DFT results

With r2SCAN+rVV10, we obtain for a free-standing (100) film of 6 cation layers cut from rutile (P42/mnm) SnO2 (bare) (remark: not checked against measurements) a surface stress along the cell's 3.20 Å edge (positive if tensile) of 4.79 N/m, a surface stress perpendicular to the cell's 3.20 Å edge (positive if tensile) of -0.21 N/m and a magnitude of the shear surface stress along the cell's 3.20 Å edge of 0.00 N/m.